1. Cd$_3$SeC$_3$ (space group No. 187): hybrid DFT (HSE06) formation energy 0.79 eV/atom
2. InGa2BSb4 (space group R3m): DFT (PBEsol) formation energy 0.17 eV/atom
3. LuPt$_2$Si$_2$ (space group No. 139): DFT (PBEsol) formation energy -1.00 eV/atom
4. Pd$_2$Cu$_2$Sn (space group No. 107): DFT (PBEsol) formation energy -0.19 eV/atom